Computed values

Task: estimate the RPBE ΔSCF on r²SCAN+rVV10 geometries result for a surface Co atom (bonded to 9 Co, and to C and O of the adsorbate; 0.1 Å above the adsorbate-free surface's top heavy atom) beside intact adsorbed acetone on clean (0001) surface of cobalt (θ = 1.19 nm⁻²) (remark: its calibration, in a metal, may not carry over; about the mean of a spin-split line).
Answer: Co 2p3/2 binding energy (referenced to the Fermi level, calibrated to one measured line) 778.28 eV